Computed values

ordered LiTa0.75Nb0.25O3 (R3) | SevenNet-l3i5+D3(BJ) (machine-learned potential) | energy of formation: -2.7 eV/atom